{"compound": "trigonal ordered GaTe0.75Se0.25", "space_group": "P3m1", "system": "+0.75% shear strain between [0001] and [11-20]", "method": "HSE06+D3", "remark": "without LO-TO splitting", "ω_max(Γ) [cm^-1]": 294}
{"compound": "tetragonal Ga3P2As", "space_group": "I-4m2", "system": "-2% biaxial strain in the (001) plane", "method": "r²SCAN", "remark": "without LO-TO splitting", "ω_max(Γ) [cm^-1]": 385}
{"compound": "monoclinic Pt3TeS5", "space_group": "Cm", "system": "-1.5% uniaxial strain along [010]", "method": "r2SCAN+D3(BJ)", "remark": "without LO-TO splitting", "ω_max(Γ) [cm^-1]": 362}
{"compound": "W8Hg", "space_group": "I4/mmm", "system": "+2.4% uniaxial strain along [001]", "method": "GGA-PBEsol", "remark": "without LO-TO splitting", "ω_max(Γ) [cm^-1]": 211}
{"compound": "cubic ordered V3Ge0.5Sn0.5", "space_group": "Pm-3", "method": "GGA-PBEsol", "remark": "without LO-TO splitting", "ω_max(Γ) [cm^-1]": 278}
{"compound": "BaNi3", "space_group": "R-3m", "method": "PET-OMat-S (machine-learned potential)", "remark": "without LO-TO splitting", "ω_max(Γ) [cm^-1]": 255}
{"compound": "rhombohedral SnZn3", "space_group": "R-3m", "method": "GGA-PBEsol", "remark": "without LO-TO splitting", "ω_max(Γ) [cm^-1]": 202}
{"compound": "tetragonal manganese thiogallate", "space_group": "I-4", "system": "+1.5% biaxial strain in the (001) plane", "method": "HSE", "remark": "without LO-TO splitting", "ω_max(Γ) [cm^-1]": 359}
{"compound": "rhombohedral Cu2TeF6", "space_group": "R-3", "method": "r2SCAN+D3(BJ)", "remark": "without LO-TO splitting", "ω_max(Γ) [cm^-1]": 422}
{"compound": "rhombohedral GaVF6", "space_group": "R-3", "system": "+2.25% biaxial strain in the (0001) plane", "method": "HSE12s", "remark": "without LO-TO splitting", "ω_max(Γ) [cm^-1]": 696}
{"compound": "monoclinic MoCaPb2O6", "space_group": "C2/m", "method": "HISS", "remark": "without LO-TO splitting", "ω_max(Γ) [cm^-1]": 832}
{"compound": "Cu2SnSb", "space_group": "R-3m", "method": "r²SCAN", "remark": "doubtful: it relaxed to a cell whose proportions differ from the given one's by over 8%; without LO-TO splitting", "ω_max(Γ) [cm^-1]": 158}
{"compound": "monoclinic scandium phosphate", "space_group": "P2/c", "method": "GGA-PBEsol", "remark": "without LO-TO splitting", "ω_max(Γ) [cm^-1]": 900}
{"compound": "monoclinic GaB3Sb2As2", "space_group": "Cm", "system": "-2% uniaxial strain along [010]", "method": "GGA-PBEsol", "remark": "without LO-TO splitting", "ω_max(Γ) [cm^-1]": 629}
{"compound": "MgSn2WO6", "space_group": "R3", "method": "r²SCAN", "remark": "doubtful; without LO-TO splitting", "ω_max(Γ) [cm^-1]": 819}
{"compound": "tetragonal GaV4Ge", "space_group": "P4/mmm", "method": "LDA", "remark": "without LO-TO splitting", "ω_max(Γ) [cm^-1]": 338}